DFT results

We ran HSEsol on zirconium tungstate (ZrW2O8) in C2/m and found that its optical absorption threshold at 10 per micron is 4.802 eV, its reflectance (589 nm) is 11.65 %, its index of refraction n for 589 nm light is 2.036, its extinction coefficient k at 589 nm is 0.000, its index of refraction n for 193 nm light is 2.250 and its extinction coefficient k at 193 nm is 1.257.

We ran HSE06 on lithium tetraselenophosphate (Li3PSe4) in I-42m and found that its optical absorption threshold at 10 per micron is 3.772 eV, its reflectance (589 nm) is 15.08 %, its index of refraction n for 589 nm light is 2.270, its extinction coefficient k at 589 nm is 0.000, its index of refraction n for 193 nm light is 1.810 and its extinction coefficient k at 193 nm is 1.014.

We ran TASK on BeGeP2 in Fdd2 and found that its optical absorption threshold at 10 per micron is 3.297 eV, its reflectance (589 nm) is 27.26 %, its index of refraction n for 589 nm light is 3.185, its extinction coefficient k at 589 nm is 0.001, its index of refraction n for 193 nm light is 2.322 and its extinction coefficient k at 193 nm is 3.049.

We ran PBEsol on SnGe5Se3Te3 in Cm and found that its optical absorption threshold at 10 per micron is 0.820 eV, its reflectance (589 nm) is 72.03 %, its index of refraction n for 589 nm light is 4.329, its extinction coefficient k at 589 nm is 5.788, its index of refraction n for 193 nm light is 1.206 and its extinction coefficient k at 193 nm is 2.164.

When wurtzite carborundum is calculated with PBEsol, the optical absorption threshold at 10 per micron is 4.756 eV, the reflectance (589 nm) is 22.92 %, the index of refraction n for 589 nm light is 2.837, the extinction coefficient k at 589 nm is 0.000, the index of refraction n for 193 nm light is 3.932 and the extinction coefficient k at 193 nm is 2.785. As measured, SiC (P63mc) has a refractive index of 2.6686 (2H, at 500 nm).

We ran r2SCAN on Sr2SnS3 in C2/c and found that its optical absorption threshold at 10 per micron is 2.398 eV, its reflectance (589 nm) is 27.62 %, its index of refraction n for 589 nm light is 3.215, its extinction coefficient k at 589 nm is 0.022, its index of refraction n for 193 nm light is 1.592 and its extinction coefficient k at 193 nm is 1.383.

When Cu2AlBS4 in C2 is calculated with HSE06, the optical absorption threshold at 10 per micron is 4.165 eV, the reflectance (589 nm) is 18.45 %, the index of refraction n for 589 nm light is 2.506, the extinction coefficient k at 589 nm is 0.000, the index of refraction n for 193 nm light is 2.510 and the extinction coefficient k at 193 nm is 1.344.

When InAl2Ga2Sb5 in Imm2 is calculated with r2SCAN+D4, the optical absorption threshold at 10 per micron is 1.812 eV, the reflectance (589 nm) is 43.10 %, the index of refraction n for 589 nm light is 4.412, the extinction coefficient k at 589 nm is 1.313, the index of refraction n for 193 nm light is 0.806 and the extinction coefficient k at 193 nm is 2.269.